DFT results

sX-LDA gives VHf4SSe9 (P3m1) (fixed Hf4ZrSSe9 cell) a computed energy gap of 0.0 eV.